DFT results

At the DFT (r2SCAN) level, the neutral point defect V_Au (next to 4 Al and 8 Pd) in AlAu3Pd4 (I4/mmm, No. 139) (32-atom simulation cell, with respect to the elemental phases) shows a formation energy E_f of 0.97 eV.

At the DFT (PBEsol) level, the neutral point defect V_Al (next to 3 Ni and 3 Pt) in Al6CuNiPt2 (P3m1, No. 156) (30-atom simulation cell, with respect to the elemental phases) (remark: doubtful) shows a formation energy E_f of 2.70 eV.

According to rev-vdW-DF2, a neutral Br interstitial in HgBr2 (P-3m1) (27-atom cell, Br-rich) has a formation energy E_f of 1.02 eV.

According to DFT (r2SCAN), the neutral point defect Au_La (next to 2 Au and 4 Pt) in AuPt3La4 (Pm-3m, No. 221) (32-atom simulation cell, with respect to the elemental phases) (remark: doubtful) has a formation energy E_f of 2.37 eV.

According to DFT (r2SCAN), the neutral point defect La_Ga (site 1 of 3) in AlGa4Cu3La2 (P-4m2, No. 115) (30-atom simulation cell, with respect to the elemental phases) (remark: doubtful) has a formation energy E_f of 1.94 eV.

According to r2SCAN+D3(BJ), a neutral S vacancy (site 2 of 4) in TaMoS4 (R3m) (24-atom cell, from the pure elements) has a formation energy E_f of 3.06 eV.

At the DFT (PBEsol) level, a neutral vanadium-on-platinum antisite (site 5 of 5) in Pt14MoV (P4/mmm, No. 123) (32-atom simulation cell, with respect to the elemental phases) shows a formation energy E_f of -1.29 eV.

According to PET-MAD-S 1.6 (machine-learned potential), the neutral point defect V_Ra in Bi2ZnRa2 (C2/c, No. 15) (30-atom simulation cell, with respect to the elemental phases) has a formation energy E_f of 3.14 eV.

According to MS0, a neutral S interstitial in Na5InS4 (P21/m) (40-atom cell, from the pure elements) (remark: doubtful: it includes the strain energy of another functional's geometry) has a formation energy E_f of 0.60 eV.

At the DFT (PBEsol) level, the neutral point defect V_Zn in ZnTbRbTe3 (Cmcm, No. 63) (36-atom simulation cell, with respect to the elemental phases) (remark: not the ground state) shows a formation energy E_f of 2.04 eV.

At the AM05 level, a neutral Sb-on-Zr antisite (5-fold site) in Zr5Sb3 (P63/mcm) (48-atom cell, Sb-rich) (remark: doubtful: it includes the strain energy of another functional's geometry) shows a formation energy E_f of -1.82 eV.

At the hybrid DFT (HSE06) level, the neutral point defect Zr_Hf in ordered Hf0.5Zr0.5O2 (I41md, No. 109) (24-atom simulation cell, with respect to the elemental phases) (remark: doubtful) shows a formation energy E_f of 0.06 eV.

At the DFT (r2SCAN) level, the neutral point defect v_Te (next to 1 Sn and 3 V) in SnCrV3Te8 (R3m, No. 160) (26-atom simulation cell, with respect to the elemental phases) shows a formation energy E_f of 1.60 eV.

At the DFT (LDA) level, the neutral point defect V_S (site 1 of 3) in PtNbS3Se (Pm, No. 6) (24-atom simulation cell, with respect to the elemental phases) (remark: doubtful: it includes the strain energy of another functional's geometry) shows a formation energy E_f of 1.91 eV.

At the rMS-RPBEl level, a neutral Pd vacancy (site 2 of 5) in CrPd14Te (P4/mmm) (32-atom cell, from the pure elements) (remark: doubtful: it includes the strain energy of another functional's geometry) shows a formation energy E_f of 1.32 eV.

According to AM05, the neutral point defect Si_C in Cr2CeCSi2 (P4/mmm, No. 123) (24-atom simulation cell, with respect to the elemental phases) (remark: doubtful: it includes the strain energy of another functional's geometry) has a formation energy E_f of 1.65 eV.

At the DFT (PBEsol) level, the neutral point defect V_Ni (next to 4 Co and 8 Ni) in Ni6CoSb (P4/mmm, No. 123) (32-atom simulation cell, with respect to the elemental phases) shows a formation energy E_f of 1.93 eV.

At the DFT (PBEsol) level, the neutral point defect Fe_Pt (site 3 of 5) in Pt14FeTa (P4/mmm, No. 123) (32-atom simulation cell, with respect to the elemental phases) shows a formation energy E_f of -0.17 eV.

At the hybrid DFT (HSE06) level, the neutral point defect Al_Ti in AlCu3Ti2 (P63/mmc, No. 194) (36-atom simulation cell, with respect to the elemental phases) (remark: doubtful: it includes the strain energy of another functional's geometry) shows a formation energy E_f of 0.11 eV.

According to r2SCAN+SOC, the neutral point defect Mo_Al (site 2 of 4) in Al9CuMoW (P312, No. 149) (36-atom simulation cell, with respect to the elemental phases) has a formation energy E_f of -0.27 eV.

At the MACE-MPA-0 (machine-learned potential) level, the neutral point defect V_P in CuZr2P (Amm2, No. 38) (28-atom simulation cell, with respect to the elemental phases) shows a formation energy E_f of 4.16 eV.

At the OFR2 level, a neutral Al vacancy in Y2ScAlN4 (I-4) (40-atom cell, from the pure elements) (remark: doubtful: it includes the strain energy of another functional's geometry) shows a formation energy E_f of 8.67 eV.

According to rev-vdW-DF2, the neutral point defect H_i in GaRh5S8 (F222, No. 22) (28-atom simulation cell, with respect to the elemental phases) (remark: doubtful: it includes the strain energy of another functional's geometry) has a formation energy E_f of -0.22 eV.

According to rSCAN, the neutral point defect V_Ta (site 2 of 2) in ordered Ta0.75Nb0.25W (Pmmm, No. 47) (32-atom simulation cell, with respect to the elemental phases) (remark: doubtful: it includes the strain energy of another functional's geometry) has a formation energy E_f of 5.19 eV.

According to optPBE-vdW, the neutral point defect V_Ba (next to 6 As and 6 Au) in Zn2Au2Ba3As4 (P-3m1, No. 164) (33-atom simulation cell, with respect to the elemental phases) (remark: doubtful: it includes the strain energy of another functional's geometry) has a formation energy E_f of 3.74 eV.

According to SevenNet-l3i5 (machine-learned potential), the neutral point defect Sc_i in Pt7ScCa2P3 (I-4m2, No. 119) (26-atom simulation cell, with respect to the elemental phases) has a formation energy E_f of -0.79 eV.

At the rMS-RPBEl level, the neutral point defect Cu_i in Zn3Cd4Te7 (Imm2, No. 44) (28-atom simulation cell, with respect to the elemental phases) (remark: doubtful: it includes the strain energy of another functional's geometry) shows a formation energy E_f of 1.89 eV.

At the hybrid DFT (HSE06) level, the neutral point defect In_Al (site 4 of 9) in ordered In0.1Al0.9Sb (P1, No. 1) (40-atom simulation cell, with respect to the elemental phases) (remark: doubtful: it includes the strain energy of another functional's geometry) shows a formation energy E_f of 0.17 eV.

At the optB88-vdW level, the neutral point defect V_Ga (4-fold site) in Ga3PtBa (I4mm, No. 107) (25-atom simulation cell, with respect to the elemental phases) (remark: doubtful: it includes the strain energy of another functional's geometry) shows a formation energy E_f of 1.26 eV.

According to DFT (r2SCAN), a neutral As vacancy (site 2 of 2) in Sn4As3S (Cmmm) (32-atom cell, from the pure elements) has a formation energy E_f of 0.70 eV.

At the DFT (PBEsol) level, the neutral point defect Ir_Mo in CoIr2Mo (I4/mmm, No. 139) (32-atom simulation cell, with respect to the elemental phases) shows a formation energy E_f of 0.86 eV.

According to vdW-DF3-opt1, a neutral Ag interstitial in PtNiAgAl3 (P3m1) (24-atom cell, from the pure elements) (remark: doubtful: it includes the strain energy of another functional's geometry) has a formation energy E_f of 1.54 eV.